According to TASK, Ge on Zn's site with added H near the interface of amorphous Al2O3 on amorphous InGaZn4O7 (2.3 Å into the amorphous InGaZn4O7 from interface 1) (remark: one site in one model; the glass itself may hold the carrier; includes a wider rearrangement of the stack; its depth differs with its charge; the same calculation in HSE06 missed its lab check) has a +3/+1 trap level above the valence band edge of amorphous InGaZn4O7 of 1.47 eV.
According to DFT-HSE06, interstitial hydrogen near the interface between amorphous HfO2 and the underlying amorphous InGaZn4O7 (2.7 Å into the amorphous HfO2 from interface 1, bonded to 1 O at charge +1, bonded to 1 Ga + 1 Zn at charge -1) (remark: one site in one model; one charge is only metastable; this method missed its lab check) has a +1/0 trap level above the valence band edge of amorphous InGaZn4O7 of 5.77 eV, a trap level (+1/0) below EC of a-InGaZn4O7 of -3.29 eV, a +1/0 trap level above the valence band edge of amorphous HfO2 of 5.55 eV and a trap level (+1/0) below EC of a-HfO2 of 0.01 eV.